## am-HfO2 with a surface OH concentration of 6.7 per nm², Cl atom (in Cl3Hf; bonded to Hf, and to Hf of the surface) of the adsorbed product of the step O-H* + HfCl4 → O-HfCl3* + HCl, θ = 0.84 nm⁻²
r2SCAN on r2SCAN+rVV10 geometries results
remark: one small patch, and a learned potential made the glass; the product may have lower forms
Bader charge of Cl (ground state): -0.68 e
Bader charge of Cl (with the core hole, counting its charge): 0.05 e
adsorbate's gain of Bader electrons with the core hole (which overstates the charge transfer): 0.17

## IrAl [Pm-3m], Cl trapped at a vacancy of Al, Cl next to 8 Ir and 6 Al
r2SCAN results
remark: the real crystal is probably full of vacancies, unlike this ideal one
Bader charge of Cl: -0.50 e
Bader volume of Cl: 13.9 Å³

## bare NiSi (010) substrate (Pnma axes, b < a, c), Cl atom (bonded to B, and to Ni of the surface) of intact adsorbed BCl3, θ = 0.89 nm⁻²
r2SCAN on r2SCAN+rVV10 geometries results
remark: the thin slab distorts; the surface is metastable, as it has a lower form; at best metastable, as a reacted form is lower
Bader charge of Cl (ground state): -0.66 e
Bader charge of Cl (with the core hole, counting its charge): -0.06 e
adsorbate's gain of Bader electrons with the core hole (which overstates the charge transfer): 0.51

## bare, unpassivated (110) RuAl, Cl atom (bonded to W, and to Al and Ru of the surface) of intact adsorbed WOCl4, θ = 1.00 nm⁻²
r2SCAN on r2SCAN+rVV10 geometries results
remark: at best metastable, as a reacted form is lower
Bader charge of Cl (ground state): -0.65 e
Bader charge of Cl (with the core hole, counting its charge): -0.08 e
adsorbate's gain of Bader electrons with the core hole (which overstates the charge transfer): 0.59

## bare Rh(111), Cl atom (bonded to Si; one of 2 alike) of intact adsorbed Si2Cl6, coverage 1.01 per nm²
r2SCAN on r2SCAN+rVV10 geometries results
remark: at best metastable, as a reacted form is lower; a charge-transfer final state, so the main line may lie higher
Bader charge of Cl (with the core hole, counting its charge): -0.07 e
adsorbate's gain of Bader electrons with the core hole (which overstates the charge transfer): 0.81

## Ru(0001), with a quarter layer of O in hcp hollows (2×2), Cl atom (bonded to Si, and to Ru of the surface) of intact adsorbed SiH2Cl2, coverage 0.99 per nm²
r2SCAN on r2SCAN+rVV10 geometries results
remark: at best metastable, as a reacted form is lower
Bader charge of Cl (ground state): -0.70 e
Bader charge of Cl (with the core hole, counting its charge): -0.09 e
adsorbate's gain of Bader electrons with the core hole (which overstates the charge transfer): 0.39

## am-SiO2 with a surface OH concentration of 4.1 per nm², Cl atom (in ClZr; bonded to Zr) of the adsorbed product of the step O-H* + (O)2ZrCl2* → (O)3ZrCl* + HCl (earlier: ZrCl4 binds at O-H and loses Cl as HCl, then the grafted group loses Cl as HCl to another O-H), θ = 0.69 nm⁻²
r2SCAN on r2SCAN+rVV10 geometries results
remark: one small patch, and a learned potential made the glass; the surface is metastable, as it has a lower form; the product may have lower forms
Bader charge of Cl (ground state): -0.63 e
Bader charge of Cl (with the core hole, counting its charge): 0.11 e
adsorbate's gain of Bader electrons with the core hole (which overstates the charge transfer): 0.27

## W(110) (clean surface), Cl atom (bonded to 3 W of the surface) of reacted ClF3 (split into Cl (on W) and 3 × F (on W)), θ = 0.88 nm⁻²
r2SCAN on r2SCAN+rVV10 geometries results
remark: other products may be lower
Bader charge of Cl (ground state): -0.62 e
Bader charge of Cl (with the core hole, counting its charge): -0.11 e
adsorbate's gain of Bader electrons with the core hole (which overstates the charge transfer): 0.51

## dimerized Si(100) (2×1) with a monolayer of F, one on each dimer atom, Cl atom (bonded to Si of the surface) of reacted BCl3 (split into BCl2F (with F from the slab, with no bond to the surface) and Cl (on Si)), θ = 0.85 nm⁻²
r2SCAN on r2SCAN+rVV10 geometries results
remark: other products may be lower
Bader charge of Cl (ground state): -0.73 e
Bader charge of Cl (with the core hole, counting its charge): 0.00 e
adsorbate's gain of Bader electrons with the core hole (which overstates the charge transfer): 0.26

## adsorbate-free (111) surface of CoSi2 with Si/Co/Si as its top three atomic layers, Cl atom (in Cl2Si; bonded to Si; one of 2 alike) of reacted SiHCl3 (split into Cl2Si (on Co and Si), H (on Si) and Cl (on Co and Si)), θ = 0.91 nm⁻²
r2SCAN on r2SCAN+rVV10 geometries results
remark: other products may be lower
Bader charge of Cl (ground state): -0.73 e
Bader charge of Cl (with the core hole, counting its charge): -0.05 e
adsorbate's gain of Bader electrons with the core hole (which overstates the charge transfer): 0.62
range of the initial-state Cl 2p3/2 shifts over the like atoms (highest less lowest): 0.09 eV

## bare, unpassivated (001) surface of the C54 polymorph of TiSi2, Cl atom (bonded to Si, and to Ti of the surface; one of 2 alike) of intact adsorbed SiCl4, θ = 0.64 nm⁻²
r2SCAN on r2SCAN+rVV10 geometries results
remark: the thin slab distorts; the surface is metastable, as it has a lower form; at best metastable, as a reacted form is lower
Bader charge of Cl (ground state): -0.76 e
Bader charge of Cl (with the core hole, counting its charge): -0.19 e
adsorbate's gain of Bader electrons with the core hole (which overstates the charge transfer): 0.79

## am-Al2O3 with a surface OH concentration of 7.2 per nm², Cl atom (bonded to Ge; Cl-Ge 2.13 Å; one of 3 alike) of intact adsorbed GeCl4, θ = 0.90 nm⁻²
r2SCAN on r2SCAN+rVV10 geometries results
remark: one small patch, and a learned potential made the glass; the surface is metastable, as it has a lower form; a bond of the surface opens
Bader charge of Cl (ground state): -0.51 e
Bader charge of Cl (with the core hole, counting its charge): 0.15 e
adsorbate's gain of Bader electrons with the core hole (which overstates the charge transfer): 0.12
range of the initial-state Cl 2p3/2 shifts over the like atoms (highest less lowest): 0.11 eV

## Ir(111) (clean surface), Cl atom (bonded to Si) of intact adsorbed SiCl4, θ = 0.98 nm⁻²
r2SCAN on r2SCAN+rVV10 geometries results
remark: at best metastable, as a reacted form is lower; a charge-transfer final state, so the main line may lie higher
Bader charge of Cl (with the core hole, counting its charge): -0.05 e
adsorbate's gain of Bader electrons with the core hole (which overstates the charge transfer): 0.74

## gaseous dichlorosilane (SiH2Cl2), Cl atom (bonded to Si; one of 2 alike), isolated gas-phase molecule
r2SCAN on r2SCAN+rVV10 geometries results
Bader charge of Cl (ground state): -0.75 e
Bader charge of Cl (with the core hole, counting its charge): 0.05 e

## hydroxylated monoclinic ZrO2(-111), with 4.5 bridging OH per nm², Cl atom (in Cl2HSi; bonded to Si, and to Zr of the surface) of reacted SiHCl3 (split into Cl2HSi (on O and Zr) and Cl (on Zr)), coverage 0.75 per nm²
r2SCAN on r2SCAN+rVV10 geometries results
remark: other products may be lower
Bader charge of Cl (ground state): -0.76 e
Bader charge of Cl (with the core hole, counting its charge): -0.02 e
adsorbate's gain of Bader electrons with the core hole (which overstates the charge transfer): 0.19

## platinum dialuminide [Fm-3m], V_Al–Cl complex, Cl adjacent to 4 Pt and 6 Al
r2SCAN results
Bader charge of Cl: -0.53 e
Bader volume of Cl: 19.3 Å³